First-principles data

The (01-13) face of MoAs<sub>2</sub>Te<sub>2</sub> (space group P3m1) was studied in r²SCAN+rVV10 (remark: may be polar), where its surface energy σ equals 0.77 J m-2.
Be2SeS (space group I-42d) (temperature: 300) was studied in r²SCAN, where its c-axis phonon thermal conductivity κ<sub>ph</sub> at T = 300 K (Boltzmann transport equation, r²SCAN meta-GGA) equals 60.96 W m-1 K-1.
Within r²SCAN, LaCoGe (space group P4/nmm) is found to have a modulus of rigidity of 35 GPa and an E-modulus of 87 GPa.
Within linear response in r²SCAN, Nb<sub>3</sub>Ag (space group Cmmm) (spin-orbit: if heavy) is found to have a r2SCAN e-ph coupling parameter λ (incl. SOC correction, if any) of 0.49.
Ba<sub>6</sub>N<sub>2</sub>Se<sub>3</sub> (space group R-3c) was studied in HSE, where its atomic volume equals 30.6 A^3/atom.
Within HSE, CsTlZnSiTe<sub>4</sub> (space group C2/c) is found to have a magnetic moment per atom of 0.00 μ_B/atom.
Within r²SCAN, the (102) surface of Fe2NiPd (space group P4/mmm) is found to have a surface energy σ of 1.97 J m-2.
The (211) face of HfTi<sub>2</sub>O<sub>6</sub> (space group P4<sub>2</sub>/mnm) was studied in r²SCAN, where its surface energy σ equals 0.98 J m-2.
BaCaFe2N2 (space group P-4m2) was studied in HSE, where its calculated band gap equals 0.00 eV.
SbTe (space group R-3m) was studied in rev-vdW-DF2, where its magnetic moment per atom equals 0.00 μ_B/atom.
Pd<sub>5</sub>Au<sub>2</sub>O<sub>8</sub> (space group P2<sub>1</sub>/c) was studied in GGA-PBEsol, where its modulus of rigidity equals 33 GPa and its E-modulus equals 90 GPa.
Within r²SCAN+rVV10, TiSnCl<sub>6</sub> (space group R3) is found to have an atomic volume of 25.0 A^3/atom.
Within Boltzmann equation in r²SCAN, ZnGa2GeN4 (space group Pmn21) (temperature: 300) is found to have a directionally averaged lattice thermal conductivity κ<sub>L</sub> at 300 K from the r2SCAN phonon BTE of 91.39 W m-1 K-1, a κ<sub>lat</sub> along the lowest-conductivity axis (T = 300 K, r²SCAN) of 89.0 W m-1 K-1, a lattice thermal conductivity anisotropy ratio κ<sub>max</sub>/κ<sub>min</sub> at 300 K (BTE, r2SCAN) of 1.06, a mean fractional phonon linewidth at T = 300 K from r²SCAN Boltzmann transport calculations of 0.45 % and a fractional contribution of intermode tunnelling to κ<sub>ph</sub> at T = 300 K from the phonon Boltzmann equation in r2SCAN of 0.26 %.
Within G0W0 with spin-orbit coupling, chalcopyrite ZnSnP<sub>2</sub> is found to have a calculated band gap of 1.64 eV. As measured, ZnSnP2 (I-42d) has a band gap of 1.66 eV (298 K, direct).
The (21-31) face of V<sub>3</sub>CoBe<sub>3</sub>B<sub>2</sub> (space group P-62m) (ISPIN = 1) was studied in r²SCAN, where its surface energy σ equals 3.26 J m-2.
BaCd2P2 (space group P-3m1) was studied in r²SCAN, where its ρ<sub>calc</sub> equals 5.48 g cm⁻³, its decomposition energy (negative if stable) equals -85 meV per atom and its cohesive energy (E<sub>coh</sub>) equals 2.95 eV/atom.
Within r²SCAN+rVV10, Th3O4S (space group R-3m) is found to have a magnetic moment per atom of 0.00 μ_B/atom.
Within r²SCAN+rVV10, ordered Cd<sub>0.5</sub>Zn<sub>0.5</sub>Se<sub>0.5</sub>S<sub>0.5</sub> (space group P3m1) is found to have a ρ<sub>calc</sub> of 5.07 g cm⁻³ and a cohesive energy (E<sub>coh</sub>) of 2.99 eV/atom.
The (10-11) face of NaNb<sub>3</sub>O<sub>5</sub>F<sub>6</sub> (space group P6<sub>3</sub>22) was studied in r²SCAN, where its surface energy σ equals 0.50 J m-2.
Ag3Au3Nb2Te8 (space group R3m) was studied in r²SCAN+rVV10, where its atomic volume equals 30.9 A^3/atom.
Hg<sub>2</sub>In<sub>4</sub>P<sub>5</sub>Se (space group Cm) was studied in r²SCAN+rVV10, where its modulus of rigidity equals 20 GPa and its E-modulus equals 55 GPa.
Within r²SCAN+D4, the (102) surface of SbTeI (space group Pnma) is found to have a surface energy σ of 0.21 J m-2.
Within DD-RSH-CAM, LiScO<sub>2</sub> (space group I4<sub>1</sub>/amd) is found to have a calculated bandgap difference (lowest direct − fundamental, DD-RSH-CAM) of 0.05 eV.
Sm<sub>3</sub>Ni<sub>6</sub>Sb<sub>5</sub> (space group Pmmn) was studied in r²SCAN+rVV10, where its atomic volume equals 18.8 A^3/atom.
Within r²SCAN, the (210) face of FePtP<sub>6</sub> (space group Pn-3) (ISPIN = 1) is found to have a surface energy σ of 1.66 J m-2.
Within r²SCAN, BaSnTeO6 (space group P312) is found to have a magnetic moment per atom of 0.00 μ_B/atom.
Within HSE, NaBaInTe<sub>2</sub> (space group P3m1) is found to have a calculated band gap of 1.75 eV.
Within r²SCAN, Fe<sub>5</sub>AlS<sub>8</sub> (space group R-3m) is found to have a highest magnetic moment on any atom of 3.33 Bohr magnetons, a magnetic polarization J of 0.14 T, an absolute spin polarisation at the Fermi level of 96 % and an E(lowest non-FM order) − E(FM) of -349 meV per magnetic atom.
Within r²SCAN, Zr2Zn (space group I4/mmm) is found to have a ρ<sub>calc</sub> of 6.72 g cm⁻³, a decomposition energy (negative if stable) of 19 meV per atom, a cohesive energy (E<sub>coh</sub>) of 4.47 eV/atom and a density of states at the Fermi energy of 0.95 per eV per atom.
Ti<sub>2</sub>O<sub>2</sub>N (space group Pmmn) was studied in r²SCAN, where its spectral bandwidth of optical hyperbolicity equals 0.00 eV, its C*<sub>ab</sub> equals 9, its CIELAB L* equals 51, its color coordinate a* equals 7, its CIELAB yellow-blue coordinate b* equals 5 and its lowest principal plasma energy equals 2.06 eV.
K<sub>2</sub>SnSb<sub>2</sub> (space group Ibam) was studied in r²SCAN+rVV10, where its bulk modulus equals 18 GPa.
MgGa6Al5Nb3O24 (space group Cm) was studied in r²SCAN, where its atomic volume equals 11.0 A^3/atom.